First-principles data

Formula, Symmetry, Case, Theory, Work function [eV]
(10-10) Zr3CuAl3Si2 surface, P-62m, 5.8 Å film, HSE06, 3.4